{"compound": "Rb3KCu2Sb2", "space_group": "Pm", "system": "-3.6% uniaxial strain along [100], other dimensions held", "method": "DFT-PBEsol", "computed energy band gap [eV]": 1.11}
{"compound": "CsNpAgS3", "space_group": "#63", "method": "DFT-r2SCAN", "computed energy band gap [eV]": 0.91}
{"compound": "Ti5TaSb2", "space_group": "#115", "system": "+2% uniaxial deformation along [001]", "method": "v2-sregTM", "computed energy band gap [eV]": 0.00}
{"compound": "TiZr3S4Se4", "space_group": "#156", "method": "EV93", "computed energy band gap [eV]": 0.41}